DFT results

monoclinic MgCd3Zn2O6 (#8), aluminum incorporated on the zinc sublattice (site 1 of 2), 1-in-4 replacement / r2SCAN meta-GGA / lattice parameter a 18.62 Å / unit-cell edge length b 3.379 Å / lattice parameter c 5.202 Å / average of the 4 shortest interatomic distances from the doping site 1.795 Å / relative change in mean atomic volume -1.203 %
tetragonal In2Ge2O7 (#141), bismuth incorporated on the indium sublattice, 1-in-8 replacement / r2SCAN meta-GGA / lattice parameter a 6.934 Å / lattice parameter c 9.807 Å / average of the 2 shortest interatomic distances from the doping site 2.302 Å / relative change in mean atomic volume 1.604 %
orthorhombic ordered BaAg2Sb0.5As1.5 (#21), lead incorporated on the arsenic sublattice (5-fold site), 1-in-9 replacement / DFT (PBEsol) / lattice parameter a 6.577 Å / unit-cell edge length b 6.553 Å / lattice parameter c 11.05 Å / average of the 5 shortest interatomic distances from the doping site 2.847 Å / relative change in mean atomic volume 2.000 %
SnGe5Se5Te (P3m1), Bi substituting for Sn, 1 in 4 / r2SCAN meta-GGA / lattice parameter a 4.008 Å / lattice parameter c 21.77 Å / average of the 6 shortest interatomic distances from the doping site 3.078 Å / relative change in mean atomic volume 0.172 %
monoclinic ordered AlP0.6As0.4 (#5) / r2SCAN meta-GGA / lattice parameter a 12.42 Å / unit-cell edge length b 5.557 Å / lattice parameter c 8.784 Å / D_calc 2.925 g cm⁻³ / average nearest-neighbor distance 2.390 Å / interaxial angle β in the conventional cell 135.0 °
PdCoO2 delafossite, rhodium incorporated on the palladium sublattice, 1-in-7 replacement / r2SCAN meta-GGA / lattice parameter a 2.820 Å / lattice parameter c 17.75 Å / average of the 2 shortest interatomic distances from the doping site 1.996 Å / relative change in mean atomic volume -0.422 %
Sr2GeSe4 (Ama2), S substituting for Se (3-fold site), 1 in 16 / HSE06 hybrid DFT / lattice parameter a 10.37 Å / unit-cell edge length b 10.69 Å / lattice parameter c 7.439 Å / mean distance between the dopant and the closest atom 2.225 Å / relative change in mean atomic volume -0.361 %
tetragonal TaMn4Al3 (#123), titanium incorporated on the tantalum sublattice, 1-in-4 replacement / r2SCAN meta-GGA (remark: doubtful) / lattice parameter a 3.055 Å / lattice parameter c 11.54 Å / average of the 14 shortest interatomic distances from the doping site 2.767 Å / relative change in mean atomic volume -0.187 %
tetragonal Al2SiS (#122), nickel incorporated on the aluminum sublattice, 1-in-32 replacement / r2SCAN meta-GGA / lattice parameter a 5.530 Å / lattice parameter c 11.20 Å / average of the 4 shortest interatomic distances from the doping site 2.288 Å / relative change in mean atomic volume -1.099 %
triclinic PbSnSe2 (#2), bismuth incorporated on the selenium sublattice (next to 2 Pb and 4 Sn), 1-in-12 replacement / DFT (PBEsol) / lattice parameter a 4.275 Å / unit-cell edge length b 7.358 Å / lattice parameter c 11.35 Å / average of the 6 shortest interatomic distances from the doping site 3.072 Å / relative change in mean atomic volume 1.495 %
tetragonal Co3Pt2Ni3 (#115), zinc incorporated on the cobalt sublattice (next to 2 Co, 6 Ni and 4 Pt), 1-in-12 replacement / DFT (PBEsol) / lattice parameter a 3.622 Å / lattice parameter c 7.185 Å / average of the 12 shortest interatomic distances from the doping site 2.586 Å / relative change in mean atomic volume 0.552 %
tetragonal NbRhAu (#107) / r2SCAN meta-GGA / lattice parameter a 3.373 Å / lattice parameter c 8.643 Å / D_calc 13.27 g cm⁻³ / average nearest-neighbor distance 2.715 Å / smallest interatomic separation 2.685 Å
Cd4Zn2S5Te (P3m1) / r2SCAN meta-GGA / lattice parameter a 4.128 Å / lattice parameter c 20.24 Å
triclinic ordered GaTe0.5Se0.375S0.125 (#1) / rVV10 / lattice parameter a 3.997 Å / unit-cell edge length b 6.889 Å / lattice parameter c 16.99 Å
SrP4 (P-1) / r2SCAN meta-GGA / lattice parameter a 5.329 Å / unit-cell edge length b 6.074 Å / lattice parameter c 7.937 Å
K2MgH3F (Immm) / HSE06 hybrid DFT / lattice parameter a 4.010 Å / unit-cell edge length b 4.061 Å / lattice parameter c 13.51 Å / D_calc 1.880 g cm⁻³ / average nearest-neighbor distance 2.232 Å / smallest interatomic separation 2.004 Å